1. beta-carborundum, Zn-for-Si substitution, 3C polytype, charge 0, spin 1, about C3v symmetry, nucleus: C with 3 Si at 1.84 Å and 1 Zn at 1.96 Å, 3.36 Å from the atom with the most spin: DD-PBE0 on HSE06 geometries isotropic ¹³C hyperfine coupling a -2.91 MHz, axial ¹³C hyperfine coupling b (A∥ = a + 2b) -1.18 MHz, net spin on the atom (in its Voronoi cell) 0.034 electrons
2. C (Fd-3m), Hg on C's site, charge 0, spin 1, about C2v symmetry, nucleus: C with 3 C at 1.47 to 1.51 Å and 1 Hg at 1.91 Å, 3.14 Å from the atom with the most spin, mean of 2 alike: DD-PBE0 on HSE06 geometries isotropic ¹³C hyperfine coupling a 4.78 MHz, axial ¹³C hyperfine coupling b (A∥ = a + 2b) 7.85 MHz, net spin on the atom (in its Voronoi cell) 0.133 electrons